First-principles data

HSE12s predicts that SnSrRb₂Te₄ [#121] has a computed minimum direct band gap of 1.981 eV.